DFT results

Formula  Symmetry  Method  ρ [g/cc]  Energy above the convex hull of competing phases [meV atom⁻¹]  Cohesive energy [eV/atom]
Hf$_3$O$_8$Si  I-42m  r2SCAN meta-GGA  9.07  58  7.44